First-principles data

With PET-OMAD-S (machine-learned potential), we obtain for MgTlP (P4/nmm) a lowest optical phonon at the zone centre (negative if imaginary) of 46.64 cm⁻¹.

With r2SCAN, we obtain for In₄Al₃As₂Sb₅ (R3m) (uniaxial strain ε = +3% along [0001]) a lowest optical phonon at the zone centre (negative if imaginary) of 24.20 cm⁻¹.